First-principles data

formula, symmetry, expt., method, remark, result
Sr4SnO6 (strontium tin oxide), R-3c, -, DFT-r2SCAN, -, theoretical density 5.51 g/cm^3; energy above the lowest-energy combination of other phases 24 meV per atom; cohesive energy of the solid 5.22 eV atom⁻¹
Dion–Jacobson layered perovskite Ta3Ca2RbO10, -, -, DFT-HSE06, -, computed smallest direct gap 4.10 eV; bandgap calculated with spin–orbit coupling (SOC) 3.67 eV
Ni-Sn compound Ni3Sn, Pmmn, "Ni3Sn (LT, P63/mmc): formation enthalpy = -99.6 kJ/mol, or -0.258 eV/atom (298 K, nominal composition Ni0.74Sn0.26, tin solution calorimetry)", the RPA on formation and cohesion (on r2SCAN's orbitals), from white Sn, RPA formation energy -0.20 eV atom⁻¹
Cd7Mg8PbSe8S8, Cm, -, HSEsol, -, average volume per atom 25.6 A^3/atom